Computed values

Fddd Ag2SO4(011) on P31c Ge3N4(10-10); r²SCAN+rVV10 with HSE06 band edges; valence band offset (Ag₂SO₄ relative to Ge₃N₄) -0.575 eV; conduction band offset (Ag₂SO₄ relative to Ge₃N₄) -1.24 eV